We ran transition-state theory on ωB97M-V//r2SCAN+rVV10 on the reaction [C6H6N]* + GaMe3 → Me* + [C6H6N]GaMe2 (GaMe3 = trimethylgallium) at a full inhibitor layer of aniline (bound by aniline + OH* → C6H6N* + H2O; 4.2 per nm²) on amorphous HfO₂ surface with an OH density of 6.7 nm⁻² (1.19 nm² surface unit cell, gas-phase pressure of 10 Pa) (remark: not checked against measurements; from a constrained structure, not a true saddle; one patch of a glass that a learned potential made; with estimated vibrations) and found that its log10 of the rate constant from the adsorbed state in s⁻¹ at 250 °C is -7.6.